HfPt3Se8 (P-3m1), point defect Va_Se^0 (site 4 of 4), 36 atoms per supercell
functional: rev-vdW-DF2
near-Fermi-level density of states (DOS, window half-width ≈ 0.4 eV): 0.276 states/eV per atom

In9Sn2Bi (P4/mmm), neutral In-on-Sn antisite, 24-atom cell
functional: rMS-RPBEl
remark: doubtful: the cells may differ in a second way, such as a distortion that only some of them made, so their differences needn't come from the stated change
near-Fermi-level density of states (DOS, window half-width ≈ 0.4 eV): 0.483 states/eV per atom

TiIrRhIn (I-4m2)
functional: LDA
near-Fermi-level density of states (DOS, window half-width ≈ 0.4 eV): 0.390 states/eV per atom

Ta6FeIr (Pm-3)
functional: AM05
near-Fermi-level density of states (DOS, window half-width ≈ 0.4 eV): 0.636 states/eV per atom

D019 Ti3Sn, point defect As_Sn, on 1 of 6 sublattice sites
functional: rVV10
near-Fermi-level density of states (DOS, window half-width ≈ 0.4 eV): 1.230 states/eV per atom

Ba2AuCu3As4 (P-4m2)
functional: r2SCAN-L
near-Fermi-level density of states (DOS, window half-width ≈ 0.4 eV): 0.389 states/eV per atom

La4YSe5 (I4/mmm)
functional: LDA
near-Fermi-level density of states (DOS, window half-width ≈ 0.4 eV): 0.513 states/eV per atom

TiWNi2Si2 (P21/m), point defect Cu_Ni (site 2 of 2), on 1 of 8 sublattice sites
functional: v2-sregTM
near-Fermi-level density of states (DOS, window half-width ≈ 0.4 eV): 0.585 states/eV per atom